We ran DFT-r2SCAN on LaCu2Ga3 (P6/mmm, No. 191) and found that its elastic constant C11 is 151 GPa, its elastic constant C12 is 66.8 GPa, its elastic constant C13 is 63.8 GPa, its elastic constant C33 is 182 GPa and its elastic constant C44 is 65.1 GPa.
When 2H-silver ferrite is calculated with r2SCAN+U, the elastic constant C11 is 223 GPa, the elastic constant C12 is 82.5 GPa, the elastic constant C13 is 92.3 GPa, the elastic constant C33 is 406 GPa and the elastic constant C44 is 11.6 GPa.